Calculated properties

Ag4 Al6 Ca1 [P-6m2], substitutional Pd on the Ag site (9-fold site), 1 in 12
functional: DFT (PBEsol)
density of states within about 0.4 eV of the Fermi level: 0.302 states/eV per atom

Au4 Hf1 Mg3 [P4/mmm], substitutional Li on the Mg site (site 1 of 2), 1 in 12
functional: HSE06 hybrid DFT
density of states within about 0.4 eV of the Fermi level: 0.386 states/eV per atom

Cu4 In2 Mg1 Ti1 [P4/mmm], substitutional Hf on the Ti site, 1 in 4
functional: DFT (PBEsol)
density of states within about 0.4 eV of the Fermi level: 0.343 states/eV per atom

Co3 Fe2 Ni4 [C2/m]
functional: HISS
density of states within about 0.4 eV of the Fermi level: 0.244 states/eV per atom
spin polarisation near the Fermi level: -26.80 %
largest spin moment on one atom: 3.351 μB